First-principles data

Ge–Si bond cleavage in Ge(SiH3)(OH)2-SiH3 (SiGe cluster model) by HF with acetic acid in aqueous solution, microsolvated by 3 additional H2O, c(preassociated etchant) = 1 mol/L, associative path; LC-ωPBE-D3(BJ)/SMD//B3LYP-D4 (remark: this method missed its lab check); Gibbs energy of the reactant complex relative to the separated reactants (25 °C) 14.0 kJ/mol
HF-mediated Zr–O bond scission in the ZrO2 model cluster Zr(OH)3-OZr(OH)3 in water, without additional explicit water molecules, etchant 1 mol L⁻¹, route in which the metal binds the incoming group first; ωB97M-V/SMD//B3LYP-D4 (remark: this method missed its lab check; includes the metal's uptake of water; the metal may hold too few waters; forms with a further bridge, which can be much lower, were left out); Gibbs energy of the reactant complex relative to the separated reactants (25 °C) -14.1 kJ/mol; Gibbs energy of the first transition state relative to the separated reactants (Zr-F forms and H transfer, 25 °C) -10.9 kJ/mol; Gibbs energy of the first intermediate relative to the separated reactants (with the bond whole and a new group other than water on the metal, 25 °C) -75.8 kJ/mol; Gibbs energy of the second transition state relative to the separated reactants (H transfer, 25 °C) -11.2 kJ/mol; Gibbs energy of the second intermediate relative to the separated reactants (with the bond whole and a new group other than water on the metal, 25 °C) -57.8 kJ/mol; Gibbs energy of the third transition state relative to the separated reactants (Zr-O breaks, 25 °C) -20.6 kJ/mol